gaseous PtCl2, name: platinum dichloride / ωB97M-V//ωB97X-D3(BJ) / Pt 5d component of the MO emptied upon vertical ionization: 52 % / Pt 6s component of the MO emptied upon vertical ionization: 34 % / Cl 3p component of the MO emptied upon vertical ionization: 13 % / root-mean-square orbital radius r_rms of the electron removed by vertical ionization: 1.4 Å
gaseous Pt(CO)3, name: tricarbonylplatinum / ωB97M-V//ωB97X-D3(BJ) / Pt 5d component of the MO emptied upon vertical ionization: 52 % / C 2p component of the MO emptied upon vertical ionization: 16 % / C 2s component of the MO emptied upon vertical ionization: 15 % / O 2p component of the MO emptied upon vertical ionization: 13 % / contribution from outside the free atoms' occupied shells to the orbital emptied by vertical ionisation: 5 % / root-mean-square orbital radius r_rms of the electron removed by vertical ionization: 1.7 Å
gaseous Pt(CO)4, name: tetracarbonylplatinum / ωB97M-V//ωB97X-D3(BJ) / Pt 5d component of the MO emptied upon vertical ionization: 51 % / C 2p component of the MO emptied upon vertical ionization: 17 % / C 2s component of the MO emptied upon vertical ionization: 16 % / O 2p component of the MO emptied upon vertical ionization: 11 % / contribution from outside the free atoms' occupied shells to the orbital emptied by vertical ionisation: 5 % / root-mean-square orbital radius r_rms of the electron removed by vertical ionization: 1.7 Å